r2SCAN+rVV10 run on amorphous InGaZnO4 with 6.9 OH per nm², band of the antisymmetric C-H stretch of CH3 bonded to Si (4 modes per cell) at the reacting site before the step O-H* + O-SiMe2(NMe2)* → (O)2SiMe2* + HNMe2 (earlier: SiMe2(NMe2)2 binds at O-H and loses NMe2 as HNMe2), 1.2 nm² cell (remark: such values missed their lab check in r2SCAN+rVV10; one small patch, and a learned potential made the glass) finished: harmonic freq. (intensity-weighted avg.) = 3099 1/cm, Morse estimate of the anharmonic vibrational wave number = 2972 1/cm, harmonic vibrational frequency upon H-to-D isotopic substitution = 2291 1/cm
r2SCAN meta-GGA run on zincblende BAs, H_i-C_As associate, charge -1, C3v symmetry, atom: the defect's C, with 3 B and 1 H as neighbours (remark: further local modes may be missing) finished: highest single-atom vibrational wavenumber with all other atoms frozen = 725 1/cm, Einstein-oscillator wavenumber ν̃_E for one atom vibrating along its second-stiffest axis in an otherwise rigid lattice = 725 1/cm, single-atom vibrational frequency in the softest direction with all other atoms frozen = 477 1/cm
HSE06 hybrid DFT run on zincblende SiGe (No. 216), Ir_Si, an ordered alloy, charge 0, spin 1/2, about C3v symmetry, nucleus: Si with 4 Ge at 2.40 Å, 7.93 Å from the atom with the most spin, mean of 3 alike (remark: rough, as it's sensitive to the k-mesh; the isotropic part lacks core polarization) finished: ²⁹Si HFC Axx (principal value of smallest magnitude) = -3.68 MHz, intermediate-magnitude principal value of the ²⁹Si hyperfine tensor = -3.88 MHz, largest-magnitude principal value of the ²⁹Si hyperfine tensor = -6.97 MHz
r2SCAN with HSE06 band edges run on MgZnO2 (No. 26), Ni_Mg, ordered alloy (remark: this method missed its lab check on levels) finished: ZPL position for electron capture by a center of charge +1 = 1.96 eV, dFC (electron capture, initial charge state +1) = 0.84 eV, average vibrational quantum for electron capture by a centre of charge +1 = 69 meV, lower limit on the Huang–Rhys factor for electron capture by a center of charge +1 = 12.1, classical nonradiative multiphonon (NMP) barrier for electron capture in charge state +1 = 0.37 eV, emission linewidth at 300 K for electron capture by the +1 charge state = 0.61 eV
rev-vdW-DF2 run on parallel bilayer of CdCl2 on GaSe midway between AbbA BcA and AbbA CaB stacking, stacking written from the bottom layer up, anion sites capitalized, lattice mismatch fully accommodated by strain (remark: not checked against measurements) finished: electrostatic potential offset between vacuum plateaus (top minus bottom) = 32.6 mV
HSE06-D3(BJ)//r2SCAN+rVV10 run on α-cristobalite SiO2(101) with a single-silanol surface concentration of 4.9 × 10¹⁴ cm⁻², reaction O-SiH(NMe2)(OH)* + H2O → O-SiH(OH)2* + HNMe2 (co-reactant's ligand exchange; following O-H* + SiH(NMe2)3 → O-SiH(NMe2)2* + HNMe2 and then O-SiH(NMe2)2* + H2O → O-SiH(NMe2)(OH)* + HNMe2; the grafted Si is bonded to one O of the surface), 1.63 nm² supercell (remark: not checked against measurements) finished: initial-state adsorption energy ΔE_ads (negative if energetically favourable) = -0.87 eV, overall reaction energy ΔE (isolated reactants → isolated products) = 0.05 eV, final-state energy with the by-product desorbed, referenced to the isolated reactants (best site found) = -0.49 eV
harmonic transition-state theory on r2SCAN+rVV10//rev-vdW-DF2 run on the reaction Pt(acac)2* + H* → Pt(acac)* + Hacac* on Pt(111), Hacac: acetylacetone (enol), acac: acetylacetonate (remark: the same calculation in rev-vdW-DF2 missed its lab check on barriers; the saddle is only one stage's, and another may be higher; DFT didn't follow the whole path) finished: log10 of the forward rate constant in site⁻¹ s⁻¹ at 200 °C and unit coverages = -2.9, log10 of the forward rate constant in site⁻¹ s⁻¹ at 300 °C and unit coverages = -0.3, log10 of the forward rate constant in site⁻¹ s⁻¹ at 400 °C and unit coverages = 1.6, log10 of the reverse reaction rate per site in s⁻¹ at unit coverages and 300 °C = 2.5
r2SCAN meta-GGA run on sodium segregated at the Cu(111)∥Ru(0001) coincidence interface, one impurity atom per 0.72 nm², near-coincidence match of 13:12 surface cells, in-plane rotation 16.1°, misfit accommodated by straining the ruthenium -2.7% and -2.7% (remark: this method missed its lab check; an idealized interface, with no sites tried inside the Ru; the conductor would break within itself first) finished: Rice-Wang change in work of separation per solute atom, solute on the Cu fracture surface (negative if embrittling) = -2.35 eV, ΔW_sep (solute on the Cu fracture surface) = -0.52 J/m2
transition-state theory with Eckart tunneling on PW6B95-D3(BJ)//ωB97X-D3(BJ) run on the gas-phase protolysis InCl3 + HBr → InBrCl2 + HCl (remark: the same calculation in ωB97M-V missed its lab check on rates; overstated, as the saddle lies below the reactants) finished: log₁₀ of the second-order rate constant (cm³ molecule⁻¹ s⁻¹) in the infinite-pressure limit at 100 °C = -11.0, log₁₀ of the second-order rate constant (cm³ molecule⁻¹ s⁻¹) in the infinite-pressure limit at 200 °C = -11.4, log₁₀ of the second-order rate constant (cm³ molecule⁻¹ s⁻¹) in the infinite-pressure limit at 300 °C = -11.6, log₁₀ of the second-order rate constant (cm³ molecule⁻¹ s⁻¹) in the infinite-pressure limit at 400 °C = -11.8
r2SCAN+rVV10 run on Zn/Ti co-substituted GaN in the layered hexagonal phase, kept flat, with cation-site fractions of 16.7% and 16.7%, respectively, εxx = εyy = -2% referred to the wurtzite phase's (0001) plane, one SQS realization, Ga32Zn8Ti8N48 (remark: not checked against measurements) finished: relative energy (wurtzite film = 0) = 519.4 meV per formula unit
G0W0@ωB97X-D3(BJ)//ωB97X-D3(BJ) run on gaseous Rh(EtCp), name: (ethylcyclopentadienyl)rhodium (remark: not checked against measurements) finished: binding energy of occupied level 19, counted from the highest, with levels of like energy grouped = 17.7 eV, binding energy of occupied level 20, counted from the highest, with levels of like energy grouped = 20.2 eV, binding energy of occupied level 21, counted from the highest, with levels of like energy grouped = 22.0 eV, binding energy of occupied level 22, counted from the highest, with levels of like energy grouped = 24.5 eV, binding energy of occupied level 23, counted from the highest, with levels of like energy grouped = 26.5 eV
r2SCAN meta-GGA run on Co diffusion along the Σ7 (21-30)[0001] symmetric tilt grain boundary in hcp Ru (remark: this method missed its lab check; may depend on the cell's width) finished: Em(Co_i) along [0001], interstitial or interstitialcy = 1.45 eV, Em(Co_i) along [4-510], interstitial or interstitialcy = 3.53 eV